Calculated properties

Formula	Space group	Functional	Volume [Å³ per atom]
Ag2As6SiSn3	P1	PET-MAD-S 1.6 (machine-learned potential)	26.4